According to GGA-PBE, AlB2-type NbB2 (P6/mmm) (+2% uniaxial strain along [11-20]) has a lowest optical phonon at the zone centre (negative if imaginary) of 392.2 cm⁻¹.

According to PBEsol on HSE06 bands + spin-orbit coupling, cubic BAs (F-43m) has an electron mobility at 300 K (mean over directions) of 1353 cm²/(V s) and a hole mobility at 300 K (mean over directions) of 2124 cm²/(V s).